Computed values

hexagonal Ir3CoGe2 [P-6m2, hexagonal], at 2 GPa by r2SCAN → volume 14 Å³ per atom